Task: estimate the DFT (r2SCAN) result for a Mo-for-Zn substitution in cubic ordered ZnSe₀.₂₅S₀.₇₅ (P4̄3m) (chemically ordered alloy).
Answer: Bader charge of the Mo atom in charge state +2 1.47 e, Bader charge of the Mo atom in charge state +1 1.32 e, Bader charge of the Mo atom in charge state 0 1.09 e and Bader charge of the Mo atom in charge state -1 0.77 e

Q: What does r2SCAN+rVV10 give for Mo in an interstitial position in triclinic ordered GeSe₀.₇₅S₀.₂₅ (P1̄) (chemically ordered alloy)?
A: The Bader charge of the Mo atom in charge state +3 is 1.11 e and the Bader charge of the Mo atom in charge state -2 is 0.71 e.

Q: What does r2SCAN+rVV10 give for Mo in an interstitial position in rocksalt PbSe (Fm3̄m)?
A: The Bader charge of the Mo atom in charge state +4 is 1.11 e, the Bader charge of the Mo atom in charge state +3 is 1.00 e and the Bader charge of the Mo atom in charge state +2 is 0.89 e.